First-principles data

compound, space group, system, method, remark, surface energy per unit area [J/m2]
Re3Si4Te3, Im-3m, (100)-oriented surface, r2SCAN+rVV10, may be polar, 1.26
Sr4GeTe2, Pbam, (120)-oriented surface, r2SCAN+rVV10, may be polar, 0.64
Nb6O, Fddd, (101)-oriented surface, r2SCAN, -, 2.45
AgHg2GaS4, I-42m, (001) surface, r2SCAN, -, 0.18
Al2GaZnSiN5, P21, (10-3)-oriented surface, r2SCAN, -, 2.03
Ta4InSe8, R3m, (11-20)-oriented surface, r2SCAN, -, 0.75
InTe3, Cmcm, (010) surface, r2SCAN+rVV10, -, 0.20
Cu3Ir5Sc8Ba2, P4/nmm, (001)-oriented surface, r2SCAN, -, 0.21